Calculated properties

crystal & space group & case & experimental value & method & remark & intrinsic resistivity at 300 K [μΩ cm] \\
\hline
Nb3Pd & Pm-3n & - & - & r2SCAN meta-GGA & doubtful & 211.2 \\
SrMg2Rh & R3m & - & - & DFT (PBEsol) & - & 22.3 \\
ZnAl2B6 & P6/mmm & keeping the MgAl2B6 lattice & - & r2SCAN meta-GGA & - & 4.0 \\
NiCu3 & Pmmm & - & Cu0.75Ni0.25 (alloy, Fm-3m): resistivity = 30.6 μΩ cm (polycrystal, 293 K, annealed, nominal composition) & DFT (PBEsol) & - & 2.8 \\
Lu3N2 & P-3m1 & - & - & r2SCAN meta-GGA & - & 26.3 \\
LaTiGaGe2 & I-4m2 & - & - & DFT (PBEsol) & doubtful & 100.8 \\
CuAg & P-3m1 & - & - & DFT (PBEsol) & - & 3.1 \\
HfZrCN & Pmm2 & - & - & DFT (PBEsol) & - & 31.6 \\
VCuAl & I4mm & keeping the TaCuAl lattice & - & DFT (PBEsol) & - & 56.0 \\
TiNbZn & Imm2 & - & - & r2SCAN meta-GGA & - & 31.0 \\
fcc Ir & Fm-3m & -2.25% uniaxial strain along [111], other dimensions held & unstrained Ir (Fm-3m): resistivity = 5.1 μΩ cm (295 K, residual resistivity subtracted) & r2SCAN meta-GGA & - & 4.2 \\
Ti2RhN & R-3m & - & - & DFT (PBEsol) & - & 31.0 \\